Computed values

We ran PET-OMat-S (machine-learned potential) on TaAs (tantalum monoarsenide) (I4_1md, tetragonal) ((001)-plane biaxial strain: +1.6%, cell clamped out of plane) and found that its energy relative to the unstrained cell is 11.79 meV/atom and its mean in-plane stress, positive in tension is 6.444 GPa. We ran PET-MAD-S 1.6 (machine-learned potential) on ordered Si0.5Ge0.25Sn0.25 (Pmm2, orthorhombic) ((001)-plane biaxial strain: +3%, cell clamped out of plane) and found that its energy relative to the unstrained cell is 19.67 meV/atom and its mean in-plane stress, positive in tension is 4.086 GPa. We ran MACE-MPA-0 (machine-learned potential) on Sr2TiNbO6 (P4/mmm, tetragonal) ((110) in-plane biaxial strain of -1.2%) and found that its energy relative to the unstrained cell is 4.255 meV/atom and its mean in-plane stress, positive in tension is -4.507 GPa. We ran PET-OMAD-S (machine-learned potential) on Ru3Pt (Imm2, orthorhombic) ((001) in-plane biaxial strain of +0.75%) and found that its energy relative to the unstrained cell is 2.840 meV/atom and its mean in-plane stress, positive in tension is 4.403 GPa. We ran PET-MAD-S 1.6 (machine-learned potential) on Ga3Al5As8 (P3m1) (+2.4% biaxial strain in the (11-20) plane, other dimensions held) and found that its energy relative to the unstrained cell is 12.96 meV/atom and its mean in-plane stress, positive in tension is 3.605 GPa. We ran PET-OMAD-S+D3(BJ) (machine-learned potential) on InBAsP (Pmn2_1, orthorhombic) ((001) in-plane biaxial strain of -2.4%) and found that its energy relative to the unstrained cell is 10.26 meV/atom and its mean in-plane stress, positive in tension is -3.861 GPa. When α-quartz silicon(IV) oxide (P3_221, trigonal) (+3% strain applied along the [1-100] axis) is calculated with non-SCC DFTB (tight binding), the energy relative to the unstrained cell is 2.228 meV/atom and the uniaxial stress, positive in tension is 2.012 GPa. We ran GFN1-xTB (tight binding) on Ga4AlAs4Sb (Imm2, orthorhombic) (-1.2% strain applied along the [001] axis) and found that its energy relative to the unstrained cell is 0.495 meV/atom and its uniaxial stress, positive in tension is -0.541 GPa. We ran PET-OMat-S (machine-learned potential) on ordered CuS0.5Se0.5 (P3m1, trigonal) ((0001)-plane biaxial strain: +2%, cell clamped out of plane) and found that its energy relative to the unstrained cell is 8.729 meV/atom and its mean in-plane stress, positive in tension is 3.601 GPa. When CuPt-ordered GaP0.5As0.5 (R3m, rhombohedral) ((11-20) in-plane biaxial strain of -1.5%) is calculated with PBEsol, the energy relative to the unstrained cell is 5.110 meV/atom and the mean in-plane stress, positive in tension is -2.593 GPa. We ran PET-MAD-S 1.6 (machine-learned potential) on HfZr5N6 (Cm, monoclinic) ((001)-plane biaxial strain: -2.4%, cell clamped out of plane) and found that its energy relative to the unstrained cell is 26.67 meV/atom and its mean in-plane stress, positive in tension is -15.49 GPa. When Co2SSb2O (Pm, monoclinic) ((010) in-plane biaxial strain of +1.5%) is calculated with PET-OMAD-S (machine-learned potential), the energy relative to the unstrained cell is 3.844 meV/atom and the mean in-plane stress, positive in tension is 2.709 GPa.